First-principles data

| Crystal | Symmetry | Functional | Rh 4d PDOS per atom integrated over occupied states | Occupied Rh 4d band center relative to the Fermi level [eV] | Cu 3d PDOS per atom integrated over occupied states | Occupied Cu 3d band center relative to the Fermi level [eV] | In 5s PDOS per atom integrated over occupied states | Occupied In 5s band center relative to the Fermi level [eV] |
|---|---|---|---|---|---|---|---|---|
| Rh₄CuIn₃ | P4/mmm | r²SCAN | 8.5 | -2.12 | 9.7 | -2.09 | 1.0 | -6.58 |